the gas-phase oxidative addition Pt(CH3)2(cod) + Cl2 → Pt(CH3)2(cod)Cl2, cod: 1,5-cyclooctadiene by ωB97X-D3(BJ) (remark: a species has a lower, rearranged form; a species has a lower isomer) -> Hirshfeld charge at the Pt center of the product 0.54 e